Crystal & Space group & System & Method & Remark & Static k value \\
\hline
rhombohedral cesium lithium phosphide (Cs₃Li₃P₂) & R3̄m & - & LDA & - & 15.9 \\
isokite (CaMgPO₄F) & - & +3.38% shear strain between [100] and [010] & r2SCAN & - & 10.8 \\
KAgZn3S2O2 & Cm & - & PBEsol & doubtful & 19.2 \\
rhombohedral cesium gold rhodium chloride (CsAu₂RhCl₆) & R3̄ & - & PBEsol & doubtful & 8.2 \\